compound, space group, method, remark, result
Mg₂Ir₂Ge, Immm, r2SCAN, -, ρλ figure of merit along the worst transport axis 19.3 ×10⁻¹⁶ Ω m²
MnCr2Se3S, Cm, r2SCAN, -, 3p orbital population per S atom (occupied states) 4.8; VBM-referenced center of mass of the occupied S 3p partial DOS -3.44 eV
Ge(BF4)2, C2/m, r2SCAN+rVV10 shifted to the HSE06 gap, -, "n (E ∥ b, λ = 589 nm) 1.54; index of refraction at 48° to the a-axis for a wavelength of 589 nm 1.54; principal index of refraction at λ = 589 nm with vibration direction 27° from c 1.59"
K₃CoCl₅, I4/mcm, r2SCAN+U+rVV10 shifted to the HSE06 gap, -, "threshold energy for direct absorption of 1 per micrometer 4.61 eV; calculated absorption edge offset above Eg 0.07 eV; threshold energy for direct absorption of 10 per micrometer 4.82 eV; direct optical absorption coefficient α at λ = 589 nm 0.00 per μm; ideal solar cell efficiency η (thickness L = 0.5 μm, direct absorption) 0.0 %"
Li₃ScI₆, C2, HSE06, -, calculated bandgap 3.37 eV
Ca4Mg3Au, P4/mmm, r2SCAN, -, interband ε2 at 0.5 eV 43; interband ε2 at 0.75 eV 11; interband ε2 at 1 eV 5.9; interband ε2 at 1.25 eV 8.7; interband ε2 at 1.5 eV 8.2; interband ε2 at 2 eV 6.9
SrAu₄Sn, C2/m, r2SCAN, -, "absorption cross section per particle volume (C_abs/V) for a small sphere immersed in water, 400 to 700 nm 25 μm²/μm³; absorption cross section per particle volume (C_abs/V) for a small sphere immersed in water, 700 to 1350 nm 4.3 μm²/μm³"
K4SrU3O12, Im-3m, r2SCAN, -, 2p orbital population per O atom (occupied states) 4.7; VBM-referenced center of mass of the occupied O 2p partial DOS -1.94 eV
MnPdGe, P-62m, r2SCAN, -, "absorption cross section per particle volume (C_abs/V) for a small sphere immersed in water, 400 to 700 nm 16 μm²/μm³; absorption cross section per particle volume (C_abs/V) for a small sphere immersed in water, 700 to 1350 nm 5.6 μm²/μm³"
Sc3Ru2Rh, P4/mmm, r2SCAN, -, interband ε2 at 0.5 eV 51; interband ε2 at 0.75 eV 21; interband ε2 at 1 eV 12; interband ε2 at 1.25 eV 7.9; interband ε2 at 1.5 eV 6.3; interband ε2 at 2 eV 9.8
C₈H₈F₄I₂N₂, P2₁/c, r2SCAN+rVV10, -, average electron effective mass 9.10 m_e
Y₂PtAg, P2₁/m, r2SCAN, -, elastic stiffness C11 120 GPa; elastic stiffness C12 83.8 GPa; elastic stiffness C13 68.0 GPa; elastic stiffness C22 124 GPa; elastic stiffness C23 73.6 GPa; elastic stiffness C33 107 GPa
MgCrN₂, P6₃/mmc, r2SCAN, "With all its spins parallel, the crystal lies 33 meV per spin above this order in r2SCAN, which is far less than in the model. So its spins don't follow the model, and none of these values can be relied on", Curie–Weiss temperature -1470 K
SrPd₂Al₃, Cmcm, r2SCAN, -, lightness in the CIE L*a*b* color space 76; redness (a*) 0.00; CIELAB yellow-blue coordinate b* 2; metric chroma C*ab 2
SrZnP2, Pnma, r2SCAN, -, lightness in the CIE L*a*b* color space 63; redness (a*) 0.00; CIELAB yellow-blue coordinate b* -3; metric chroma C*ab 3
Sr₂Rh₂Zn₃, C2/m, r2SCAN, -, partial DOS of Sr 4d states at EF per eV and Sr atom 0.44; partial DOS of Rh 4d states at EF per eV and Rh atom 0.46; partial DOS of Zn 3d states at EF per eV and Zn atom 0.011